Simulation summary

## polar Pca2₁ ZrO2 with cation-site Sc and anion-site F fractions of 6.25% and 3.12% respectively, σ = 0, single SQS configuration, Zr30Sc2O62F2
LDA results
remark: not checked against measurements
Hill bulk modulus, B_H: 221 GPa
polycrystalline shear modulus in the Hill approximation: 108 GPa

## amorphous mixed oxide of indium, gallium and zinc in the atomic proportions 3:1:2, O atom (bonded to 1 In, 1 Ga and 1 Zn; 3.56 Å from the defect) at interstitial H (charge +1; as a hydroxyl; nearest metals In at 2.6 Å, In at 2.7 Å, In at 2.7 Å, Zn at 2.9 Å and Ga at 3.0 Å)
LAK on r2SCAN geometries results
remark: such values missed their lab check; a learned potential made the glass; the structure isn't a minimum in HSE06
oxygen-17 quadrupolar coupling C_Q: 3.59 MHz

## the Σ19 (116)[1-10] symmetric tilt grain boundary in fcc Ir
r²SCAN results
remark: may depend on the cell's size
distance from the center of the largest interstitial hole to the nearest nucleus: 2.07 Å

## amorphous InGaZnO4 (cooled at 3 K/ps), O atom (bonded to 2 In and 2 Zn; 3.72 Å from the defect) at interstitial H (charge -1; as H on metal; nearest metals Ga at 1.7 Å, Zn at 1.8 Å, Ga at 2.5 Å, In at 2.9 Å and In at 3.2 Å)
r²SCAN results
remark: not checked against measurements; a learned potential made the glass; usually not the lowest form at this charge; without the cell's charged background, about 0.2 eV higher per unit of positive charge; with the core hole its sign may differ
initial-state O 1s core-level binding energy shift relative to the O average in the defect-free film: -0.67 eV
initial-state contribution to the O 1s binding energy shift, referenced to the same atom with no defect present: -0.08 eV

## carbon (Fd-3m, no. 227), nitrogen at an interstitial site, 1 × 10²⁰ cm⁻³ neutral defects, each with 1 unpaired spin
r2SCAN + T-matrix and Boltzmann transport results
remark: this method missed its lab check; leaves out scattering by the defect's spin or reorientation
mean defect-induced phonon scattering rate at 4 THz: 0.23 ns⁻¹
mean defect-induced phonon scattering rate at 6 THz: 1.4 ns⁻¹
mean defect-induced phonon scattering rate at 8 THz: 6.1 ns⁻¹
mean defect-induced phonon scattering rate at 12 THz: 82 ns⁻¹
mean defect-induced phonon scattering rate at 16 THz: 140 ns⁻¹
mean defect-induced phonon scattering rate at 24 THz: 93 ns⁻¹

## copper dialuminide (I4/mcm, no. 140), nitrogen at an interstitial site
r²SCAN results
remark: not checked against measurements
E_f − E_f,min for N sites, Cu-rich limit bounded by zero native defect formation energy: 0.00 eV
E_f − E_f,min for N sites, Al-rich limit bounded by zero native defect formation energy: 0.00 eV
formation energy above that of the most favorable N site, for chemical potentials at the middle of their allowed range: 0.00 eV

## amorphous Al2O3 with 7.2 OH per nm², reaction O-H* + AlMe2(OiPr) → O-AlMe(OiPr)* + CH4 (AlMe2(OiPr) = isopropoxodimethylaluminium) at a full inhibitor layer of acetic acid (bound by AcOH + OH* → C2H3O2* + H2O; 5.4 per nm²), less one molecule per cell,, 1.11 nm² cell, gas at 10 Pa
transition-state theory on optB88-vdW//r2SCAN+rVV10 results
remark: not checked against measurements; one patch of a glass that a learned potential made; the reference layer relaxed to a lower form; the slab has a lower form; with estimated vibrations
log₁₀ of the net reaction rate per surface site (s⁻¹) at 150 °C, side reactions ignored: -4.6
log₁₀ of the net reaction rate per surface site (s⁻¹) at 250 °C, side reactions ignored: -2.4
log₁₀ of the net reaction rate per surface site (s⁻¹) at 350 °C, side reactions ignored: -2.6

## bare RuAl(110), surface Al atom (bonded to 6 Ru and 2 Al, and to F of the adsorbate; 0.2 Å above the adsorbate-free surface's top heavy atom; one of 2 alike) beside intact adsorbed TiF4, coverage 1.00 per nm²
r2SCAN on r2SCAN+rVV10 geometries results
Bader atomic charge q(Al) in the electronic ground state: 1.97 e
final-state partial charge on Al from Bader analysis, including the charge of the core hole: 0.74 e

## atomic N adsorbed on bare hexagonal La2O3(0001), coverage of 0.83 × 10¹⁴ cm⁻²
HSE06-D3//r2SCAN+rVV10 results
remark: not checked against measurements; a bond of the surface opens
adsorption energy E_ads (negative = exothermic): -2.08 eV
adsorption energy relative to ½ N2: 2.83 eV

## a-SiO2 (OH coverage 4.1 nm⁻²) after O-H(surf) + Ru(PhEt)(Et-chd)(g) → O-Ru(PhEt)(Et-chd·H)(surf), reaction Ru(PhEt)(Et-chd·H)* + H2 → RuH(PhEt)* + Et-chd·H2, A = 1.45 nm², P = 10 Pa
transition-state theory on optB88-vdW//r2SCAN+rVV10 results
remark: not checked against measurements; a higher saddle may lie on the way; a lower path may exist; one patch of a glass that a learned potential made; the precursor's own reaction is doubtful; the slab has a lower form
Arrhenius activation energy referenced to the adsorbed state at 250 °C: 0.84 eV
common logarithm of the forward reaction rate coefficient (per second, from the adsorbed state) at 250 °C: 3.5
log10 of the backward rate constant (s⁻¹) at 250 °C: 2.5
log10 of the reactive sticking coefficient at 250 °C: -9.5

## pair of neutral Co and Tc atoms in vacuum, head-on impact, CM-frame energies, lowest electronic state obtained
scalar-relativistic Hartree-Fock results
remark: not checked against measurements
distance of closest approach at 10 eV: 1.659 Å
distance of closest approach at 30 eV: 1.296 Å
distance of closest approach at 100 eV: 1.019 Å
distance of closest approach at 300 eV: 0.802 Å
distance of closest approach at 1000 eV: 0.601 Å
distance of closest approach at 3000 eV: 0.423 Å

## slab of orthorhombic Hf0.5Zr0.5O2 between the (001) faces of two tungsten electrodes, Hf atom (bonded to 7 O at 1.94 to 2.50 Å; 5.5 Å into the orthorhombic Hf0.5Zr0.5O2 from the electrode's outer plane that the polarization points away from) in a stack
r²SCAN results
remark: one small model of the interface
net atomic charge of Hf from Bader analysis of the ground state: 2.70 e